Simulation summary

Formula, System, Method, Remark, Result
clean wz-ZnO(10-10) surface, "ordered monolayer of the amine C10H6F17N (R-NH2 → RNH2*, R = 1H,1H,2H,2H-perfluorodecyl), molecular coverage 2.39 nm⁻², 2 per periodic cell", rev-vdW-DF2, not checked against measurements, "ΔE_rxn per molecule (vs uncoated surface + gas, negative if favourable) -2.19 eV; grafting energy per unit area from the vapour onto the ungrafted surface (negative = favourable) -5.2 eV/nm²"
bare (10-10) surface of GaN, "ordered monolayer of the sulfonic acid C18H38O3S (R-SO3H → RSO3* + H*, R = octadecyl, H* on a surface anion), molecular coverage 2.43 nm⁻², 2 per periodic cell", optB88-vdW on rev-vdW-DF2 geometries, not checked against measurements, "ΔE_rxn per molecule (vs uncoated surface + gas, negative if favourable) -5.85 eV"
bare TiN(100), "ordered monolayer of the amine C4H11N (R-NH2 → RNH2*, R = butyl), 3.74 molecules per nm², 1 per cell", r2SCAN+rVV10 on rev-vdW-DF2 geometries, not checked against measurements, "ΔE_rxn per molecule (vs uncoated surface + gas, negative if favourable) -1.23 eV; bare-surface work function Φ_0 2.79 eV"
clean rutile SnO2(110), "ordered monolayer of the carboxylic acid C12H22O2 (R-COOH → RCOO* + H*, R = undec-10-enyl, H* on a surface anion), molecular coverage 3.11 nm⁻², 2 per periodic cell", optB88-vdW on rev-vdW-DF2 geometries, not checked against measurements; sensitive to the slab's thickness, "ΔE_rxn per molecule (vs uncoated surface + gas, negative if favourable) -3.52 eV"
"bare WC(0001), ending in W", "ordered monolayer of the amine C4H11N (R-NH2 → RNH2*, R = butyl), 5.47 molecules per nm², 2 per cell", rev-vdW-DF2, not checked against measurements, "ΔE_rxn per molecule (vs uncoated surface + gas, negative if favourable) -1.29 eV; grafting energy per unit area from the vapour onto the ungrafted surface (negative = favourable) -7.1 eV/nm²; bare-surface work function Φ_0 5.13 eV"
4H-SiC(0001) surface with 1 ML OH (one per outermost Si atom), "ordered monolayer of the aminosilane C8H21NSi (O-H* + R-SiMe2(NMe2) → O-SiMe2R* + HNMe2, R = butyl), molecular coverage 2.04 nm⁻², 1 per periodic cell", BEEF-vdW on rev-vdW-DF2 geometries, not checked against measurements; on the hexagonally stacked one of this polytype's two terraces, "ΔE_rxn per molecule (vs uncoated surface + gas, negative if favourable) -0.37 eV"
bare Rh(111), "ordered monolayer of the phosphonic acid C12H11O3P (R-PO(OH)2 → RPO3H* + ½ H2, R = biphenyl-4-yl), 4.6 molecules per nm², 2 per cell", r2SCAN+rVV10 on rev-vdW-DF2 geometries, not checked against measurements, "ΔE_rxn per molecule (vs uncoated surface + gas, negative if favourable) -2.41 eV; bare-surface work function Φ_0 5.25 eV"
clean rutile TiO2(110), "ordered monolayer of the alcohol C18H38O (R-OH → RO* + H*, R = octadecyl, H* on a surface anion), molecular coverage 2.61 nm⁻², 1 per periodic cell", optB88-vdW on rev-vdW-DF2 geometries, not checked against measurements; sensitive to the slab's thickness, "ΔE_rxn per molecule (vs uncoated surface + gas, negative if favourable) -3.24 eV"
"bare CoSi2(111), ending in a Si-Co-Si trilayer", "ordered monolayer of the thiol C4H10S (R-SH → RS* + ½ H2, R = butyl), molecular coverage 5.47 nm⁻², 2 per periodic cell", r2SCAN+rVV10 on rev-vdW-DF2 geometries, not checked against measurements, "ΔE_rxn per molecule (vs uncoated surface + gas, negative if favourable) -1.37 eV; bare-surface work function Φ_0 5.34 eV"
bare (100) surface of MgO, "ordered monolayer of the alcohol C10H5F17O (R-OH → RO* + H*, R = 1H,1H,2H,2H-perfluorodecyl, H* on a surface anion), molecular coverage 2.84 nm⁻², 1 per periodic cell", rev-vdW-DF2, "not checked against measurements; protons moved, so the layer isn't quite the equation's product", "ΔE_rxn per molecule (vs uncoated surface + gas, negative if favourable) -1.34 eV; grafting energy per unit area from the vapour onto the ungrafted surface (negative = favourable) -3.8 eV/nm²"
bare Ag(111), "ordered monolayer of the phosphonic acid C4H11O3P (R-PO(OH)2 → RPO3* + H2, R = butyl), 3.97 molecules per nm², 2 per cell", optB88-vdW on rev-vdW-DF2 geometries, not checked against measurements, "ΔE_rxn per molecule (vs uncoated surface + gas, negative if favourable) -0.27 eV"
adsorbate-free hexagonal-phase La2O3(0001), "ordered monolayer of the thiol C8H18S (R-SH → RS* + H*, R = octyl, H* on a surface anion), molecular coverage 2.99 nm⁻², 2 per periodic cell", r2SCAN+rVV10 on rev-vdW-DF2 geometries, not checked against measurements; includes a rearrangement of the surface, "ΔE_rxn per molecule (vs uncoated surface + gas, negative if favourable) -1.81 eV"
bare Al(111), "ordered monolayer of the carboxylic acid C8H8O2 (R-COOH → RCOO* + ½ H2, R = benzyl), 4.15 molecules per nm², 2 per cell", rev-vdW-DF2, not checked against measurements; a thicker slab binds a little more weakly, "ΔE_rxn per molecule (vs uncoated surface + gas, negative if favourable) -2.13 eV; grafting energy per unit area from the vapour onto the ungrafted surface (negative = favourable) -8.8 eV/nm²"
pristine α-Al2O3(0001), "ordered monolayer of the carboxylic acid C7HF5O2 (R-COOH → RCOO* + H*, R = pentafluorophenyl, H* on a surface anion), molecular coverage 2.56 nm⁻², 1 per periodic cell", optB88-vdW on rev-vdW-DF2 geometries, not checked against measurements, "ΔE_rxn per molecule (vs uncoated surface + gas, negative if favourable) -2.95 eV"
bare Pd(111) substrate, "ordered monolayer of the amine C18H39N (R-NH2 → RNH2*, R = octadecyl), molecular coverage 4.36 nm⁻², 2 per periodic cell", rev-vdW-DF2, not checked against measurements; r2SCAN+rVV10's magnetism here may be an artefact, "ΔE_rxn per molecule (vs uncoated surface + gas, negative if favourable) -2.36 eV; grafting energy per unit area from the vapour onto the ungrafted surface (negative = favourable) -10.3 eV/nm²; bare-surface work function Φ_0 5.57 eV"
bare RuO2(110), "ordered monolayer of the carboxylic acid C5H10O2 (R-COOH → RCOO* + H*, R = butyl, H* on a surface anion), 3.4 molecules per nm², 2 per cell", r2SCAN+rVV10 on rev-vdW-DF2 geometries, "not checked against measurements; r2SCAN+rVV10's magnetism here may be an artefact; without spin, though the layer may be magnetic", "ΔE_rxn per molecule (vs uncoated surface + gas, negative if favourable) -2.83 eV"
bare (110) surface of NiAl, "ordered monolayer of the phosphonic acid C6H7O3P (R-PO(OH)2 → RPO3* + H2, R = phenyl), molecular coverage 3.46 nm⁻², 2 per periodic cell", BEEF-vdW on rev-vdW-DF2 geometries, "not checked against measurements; the molecules pull a cation off the surface, and may etch it", "ΔE_rxn per molecule (vs uncoated surface + gas, negative if favourable) -2.71 eV"
pristine m-ZrO2(001), "ordered monolayer of C6H6O (R-OH → RO* + H*, R = phenyl, H* on a surface anion), molecular coverage 3.73 nm⁻², 1 per periodic cell", optB88-vdW on rev-vdW-DF2 geometries, not checked against measurements; the surface may rebuild to a lower form, "ΔE_rxn per molecule (vs uncoated surface + gas, negative if favourable) -2.24 eV"
"bare θ-TaN(0001), ending in Ta", "ordered monolayer of the carboxylic acid C7H6O2 (R-COOH → RCOO* + ½ H2, R = phenyl), 3.36 molecules per nm², 1 per cell", optB88-vdW on rev-vdW-DF2 geometries, "not checked against measurements; the uncoated surface has a lower, rebuilt form; a carboxylate has bent over, and binds through its carbon too", "ΔE_rxn per molecule (vs uncoated surface + gas, negative if favourable) -3.73 eV"
bare Ir(111), "ordered monolayer of the phosphonic acid C7H9O3P (R-PO(OH)2 → RPO3H* + ½ H2, R = benzyl), 4.49 molecules per nm², 2 per cell", r2SCAN+rVV10 on rev-vdW-DF2 geometries, not checked against measurements; a thicker slab probably binds a little more strongly, "ΔE_rxn per molecule (vs uncoated surface + gas, negative if favourable) -1.79 eV"
pristine m-WO3(001), "ordered monolayer of the phosphonic acid C11H23O3P (R-PO(OH)2 → RPO3H* + H*, R = undec-10-enyl, H* on a surface anion), molecular coverage 1.84 nm⁻², 1 per periodic cell", r2SCAN+rVV10 on rev-vdW-DF2 geometries, "not checked against measurements; protons moved, so the layer isn't quite the equation's product", "ΔE_rxn per molecule (vs uncoated surface + gas, negative if favourable) -2.85 eV"
bare Co(0001) substrate, "ordered monolayer of the thiol C12H10S (R-SH → RS* + ½ H2, R = biphenyl-4-yl), molecular coverage 4.76 nm⁻², 2 per periodic cell", BEEF-vdW on rev-vdW-DF2 geometries, not checked against measurements, "ΔE_rxn per molecule (vs uncoated surface + gas, negative if favourable) -1.63 eV; bare-surface work function Φ_0 5.14 eV"
bare Ni(111), "ordered monolayer of the thiol C11H22S (R-SH → RS* + ½ H2, R = undec-10-enyl), 4.81 molecules per nm², 1 per cell", r2SCAN+rVV10 on rev-vdW-DF2 geometries, not checked against measurements, "ΔE_rxn per molecule (vs uncoated surface + gas, negative if favourable) -2.62 eV; bare-surface work function Φ_0 5.02 eV"
bare (100) surface of ZrN, "ordered monolayer of the phosphonic acid C12H27O3P (R-PO(OH)2 → RPO3H* + ½ H2, R = dodecyl), molecular coverage 3.82 nm⁻², 2 per periodic cell", r2SCAN+rVV10 on rev-vdW-DF2 geometries, not checked against measurements, "ΔE_rxn per molecule (vs uncoated surface + gas, negative if favourable) -5.13 eV; bare-surface work function Φ_0 2.28 eV"